Formula & Symmetry & System & Theory & Remark & Result \\
\hline
τ4-Al₃FeSi₂ & Pbcn & As_Si center, site fraction 1/8 & r2SCAN & - & substitution energy -0.01 eV \\
SrO₄Cl₂ & Ccce & - & HSEsol & - & calculated band gap 4.24 eV \\
HfZrNb2N4 & C2/m & F substituting for N (next to 2 Hf, 3 Nb and 1 Zr), 12.5% F & PBEsol & - & D(E) averaged from about 0.4 eV below to about 0.4 eV above EF 0.322 states/eV per atom \\
TaYO₄ (110) & I4₁md & 9.8 Å thin film & MACE-MPA-0 (machine-learned potential) & - & specific surface energy 0.81 J m-2 \\
Ta₂BSe₂ & R3̄m & two-dimensional (2D) nanosheet, layer number N = 1 & rVV10 & - & formation energy per atom -0.66 eV per atom \\
PdTa₂Se₆ & C2/m & - & r2SCAN+D3(BJ) & - & D(E) averaged from about 0.4 eV below to about 0.4 eV above EF 0.151 states/eV per atom \\
SnIn₃Ag₄Au₂ & Amm2 & - & PET-OMat-S (machine-learned potential) & - & atomic volume 21.0 Å³ per atom \\
BiScY₃Te₃ & Amm2 & - & LDA & - & formation energy per atom -1.30 eV per atom \\
KAsF₆ & R3̄m & - & WC & - & calculated direct band gap 4.410 eV \\
Pd2TeSe6 & P-31m & (0001) surface, 4.8 Å film & HSE06 & doubtful: this k-mesh is coarse for a metal & E_vac − E_VBM 5.67 eV \\
CoPd2GeSb7 & P1 & - & PET-OMat-S (machine-learned potential) & doubtful: the cell and its end members may not have kept one structure & mixing energy relative to CoPd₂Sb₈ and CoPd₂Ge₈ in the P1̄ structure 0.183 meV atom⁻¹ \\
AlHf₂C MAX phase & P6₃/mmc & - & r2SCAN+SOC & doubtful: it includes the strain energy of another functional's geometry & formation energy per atom -0.80 eV per atom \\
GaMg₂Ba₂ & C2/c & - & PBEsol & - & atomic volume 32.6 Å³ per atom \\
SbP & R3m & two-dimensional (2D) nanosheet, number of layers: 2 & LDA & doubtful & vacuum work function 4.04 eV \\
WHfSi & Pnma & - & r2SCAN & - & D(E) averaged from about 0.4 eV below to about 0.4 eV above EF 0.373 states/eV per atom \\
CoAuF₆ & - & Rh_Co center in a sheet, site fraction 1/4 & HSEsol & - & E_vac − E_VBM 8.63 eV \\